Simulation summary

formula  system  theory  remark  thermodynamically stable charge state for all Fermi levels in the gap of amorphous InGaZn4O7 [e]
Al_Zn with added H near the a-HfO2/a-InGaZn4O7 interface  2.3 Å deep in a-InGaZn4O7, measured from interface 1  r²SCAN  one site in one model; shallow levels aren't counted  2
In substituting for Al near the a-Al2O3/a-InGaZn4O7 interface  at a depth of 5.3 Å in amorphous Al2O3 from interface 1, 4-fold coordinated by O  HSE06  one site in one model; shallow levels aren't counted  0.00